According to HSE06, LiSr2AgO4 (P4/mmm) (+3% uniaxial strain along [001], other dimensions held) has a lowest optical phonon at the zone centre (negative if imaginary) of 79.84 cm⁻¹. At the PET-OMat-S+D3(BJ) (machine-learned potential) level, GeSi7C8 (R3m) shows an elastic constant C44 of 156.0 GPa, a Poisson's ratio (Hill average) of 0.170, a Vickers hardness (empirical estimate) of 27.52 GPa, a longitudinal speed of sound in a polycrystal of 11.25 km/s, a transverse speed of sound in a polycrystal of 7.091 km/s and an elastic Debye temperature of 1062 K.